Computed values

| compound | case | functional | remark | result |
|---|---|---|---|---|
| BF/Ru(0001) adsorption system | - | r²SCAN+rVV10//rev-vdW-DF2 | the same calculation in rev-vdW-DF2 missed its lab check | formation energy (against BH3(g), HF(g) and H2(g)) -3.04 eV |
| O at an interstitial site in a-InGaZnO4 | at a site where it rests at charge 0 as a peroxide ion, with O bonded to Zn at 2.05 Å, Ga at 2.07 Å, and O bonded to Ga at 1.95 Å, Zn at 2.10 Å, In at 2.28 Å, Fermi level at the conduction band minimum, against ½O2 | HSE06 | a learned potential made the glass; not checked against measurements, and a related check on crystals missed; a single hole may be bound too weakly; one site in one model | formation energy (charge -1) 0.03 eV |
| MoBr2 adsorbed on B-precovered Mo(110) with 23.2 B atoms per nm² | 1.12 nm² of surface per periodic cell | r²SCAN+rVV10//rev-vdW-DF2 | the same calculation in rev-vdW-DF2 missed its lab check on clean surfaces | formation energy (against Mo(s), HBr(g) and H2(g)) -4.00 eV; change in adsorption energy from the clean surface (positive if weaker) -0.55 eV |
| SiHF2/Rh(111) adsorption system | - | rev-vdW-DF2 | this method missed its lab check | formation energy (against HF(g), SiH4(g) and H2(g)) -3.56 eV |